Computed values

According to RPBE ΔSCF on r2SCAN+rVV10 geometries, a surface Ru atom (bonded to 4 H and 9 Ru; 0.1 Å above the adsorbate-free surface's top heavy atom) beside intact adsorbed CF on Ru(0001) with 1 ML of H in fcc sites (surface concentration Γ = 0.99 nm⁻²) (remark: its lab check passed, but had no case like this; at best metastable, as a reacted form is lower; a bond of the surface opens) has a Ru 3d5/2 core-level binding energy (CLBE, Fermi-level reference, aligned to one measured peak) of 279.94 eV and an EB(Ru 3d5/2) − EB(substrate Ru 3d5/2) of -0.06 eV.